Calculated properties

## β-silicon nitride, P incorporated on the Si sublattice (P<sub>Si</sub>), total magnetization (μB): 0 for q = +1, 1 for q = 0
r2SCAN results
remark: one charge is never the lowest (negative U); this method missed its lab check
(+/0) charge transition level above the VBM: 4.01 eV
(+/0) charge transition level below the CBM: 0.98 eV

## Si_Mo in free-standing monolayer 2H-MoSe<sub>2</sub>
r²SCAN+rVV10 results
remark: such values missed their lab check
(+/0) charge transition level above the VBM: -0.08 eV
(+/0) charge transition level below the CBM: 1.65 eV
ε(+1/0) − E<sub>vac</sub>: -5.66 eV
(0/-) charge transition level above the VBM: 0.95 eV
(0/-) charge transition level below the CBM: 0.62 eV
ε(0/-1) − E<sub>vac</sub>: -4.63 eV

## alpha-quartz silica, Si self-interstitial (Si<sub>i</sub>), total magnetization (μB): 1 for q = +3, 0 for q = +2
DD-r²SCAN results
remark: one charge is never the lowest (negative U); an unsure charge correction
(3+/2+) charge transition level above the VBM: 3.15 eV
(3+/2+) charge transition level below the CBM: 7.43 eV

## tetragonal BaTiO3 (space group P4mm), interstitial Cr
DD-RSH-CAM results
remark: the perfect host is probably unstable at 0 K; a lower state may be missing; less sure for a partly filled d or f shell; this method missed its lab check
(3+/2+) charge transition level above the VBM: 1.73 eV
(3+/2+) charge transition level below the CBM: 2.62 eV

## diamond-cubic Ge (space group Fd-3m), interstitial Ta
DD-RSH-CAM results
remark: an unsure finite-size correction; a lower state may be missing; spin-orbit coupling matters here, and is left out; less sure for a partly filled d or f shell; this method missed its lab check
(+/0) charge transition level above the VBM: 0.51 eV
(+/0) charge transition level below the CBM: 0.20 eV

## h-boron nitride (space group P6<sub>3</sub>/mmc), P incorporated on the B sublattice (P<sub>B</sub>)
HSE06 results
remark: the host's gap may be too narrow
(2+/+) charge transition level above the VBM: 1.34 eV
(2+/+) charge transition level below the CBM: 4.17 eV
(+/0) charge transition level above the VBM: 1.59 eV
(+/0) charge transition level below the CBM: 3.92 eV

## carbon adatom on a free-standing trigonal-prismatic (2H) WS<sub>2</sub> monolayer
r²SCAN+rVV10 + spin-orbit coupling results
remark: the same atoms are lower as another defect; such values missed their lab check
(0/-) charge transition level above the VBM: 1.92 eV
(0/-) charge transition level below the CBM: -0.21 eV
ε(0/-1) − E<sub>vac</sub>: -3.80 eV

## cubic yttria (space group Ia-3), Ni incorporated on the Y sublattice (Ni<sub>Y</sub>), global-minimum configuration found for each charge state
r2SCAN results
remark: not checked against measurements
(0/-) charge transition level above the VBM: 1.17 eV
dε(0/-1)/dP, referenced to the VBM: 38 meV/GPa
pressure coefficient of the depth of the (0/-1) charge transition level below the conduction band edge: -10 meV/GPa

## sodium adatom on a free-standing trigonal-prismatic (2H) MoS<sub>2</sub> monolayer
r²SCAN+rVV10 + spin-orbit coupling results
remark: a shallow level, mostly set by the cell's size; depends on the cell's size; such values missed their lab check
(+/0) charge transition level above the VBM: 1.35 eV
(+/0) charge transition level below the CBM: 0.38 eV
ε(+1/0) − E<sub>vac</sub>: -4.77 eV

## 2H-aluminum nitride, H incorporated on the N sublattice (H<sub>N</sub>)
G0W0@r²SCAN + r²SCAN relaxation energies results
remark: a charge may not be stable; the host's gap may be too narrow; not converged with the cell's size; not checked against measurements
(-/2-) charge transition level above the VBM: 5.60 eV

## 4H-silicon carbide, vacancy–H complex (V<sub>C</sub>–H<sub>i</sub>), global-minimum configuration found for each charge state
HSE06 results
remark: not checked against measurements
(3+/+) charge transition level above the VBM: 0.82 eV
dε(+3/+1)/dP, referenced to the VBM: -7 meV/GPa
pressure coefficient of the depth of the (+3/+1) charge transition level below the conduction band edge: 9 meV/GPa

## Ti on W's site beside O on Se's site in free-standing monolayer 2H-WSe2
dielectric-dependent range-separated hybrid r²SCAN results
remark: depends on the cell's size; such values missed their lab check
(+/0) charge transition level above the VBM: 0.14 eV
(+/0) charge transition level below the CBM: 2.44 eV
ε(+1/0) − E<sub>vac</sub>: -5.63 eV

## monoclinic gallium(III) oxide, C incorporated on the O sublattice (C<sub>O</sub>), 3-fold Ga-coordinated O site, mean distance 1.91 Å, total magnetic moment 0 μB for q = +4 and 1 μB for q = +3, metastable configuration for q = +4
HISS results
remark: it has rearranged away from the named sites; one charge is never the lowest (negative U); an unsure charge correction; this method missed its lab check
(4+/3+) charge transition level above the VBM: 2.89 eV
(4+/3+) charge transition level below the CBM: 2.50 eV

## zincblende zinc selenide (space group F-43m), Si interstitial (Si<sub>i</sub>)
DD-RSH-CAM results
remark: a lower state may be missing; the guest may have taken a host atom's site; this method missed its lab check
(4+/2+) charge transition level above the VBM: 0.96 eV
(4+/2+) charge transition level below the CBM: 2.12 eV

## hexagonal gallium nitride, Sn–vacancy complex (Sn<sub>Ga</sub>–V<sub>Ga</sub>), total magnetization (μB): 1 for q = -1, 0 for q = -2
DD-r²SCAN results
(-/2-) charge transition level above the VBM: 2.21 eV
(-/2-) charge transition level below the CBM: 1.48 eV

## baddeleyite-type hafnia, B interstitial (B<sub>i</sub>), total magnetization (μB): 1 for q = 0, 0 for q = -1
HISS results
remark: one charge is never the lowest (negative U); this method missed its lab check
(0/-) charge transition level above the VBM: 5.48 eV
(0/-) charge transition level below the CBM: 1.10 eV